Simulation summary

Ca2HfZrN4 in R-3m
functional: DD-r2SCANH with spin-orbit coupling
smallest vertical gap relative to the band gap E_g, both from DD-r2SCANH: 0.74 eV

Na2AgAs in Cmcm
functional: DD-r2SCANH with spin-orbit coupling
smallest vertical gap relative to the band gap E_g, both from DD-r2SCANH: 0.00 eV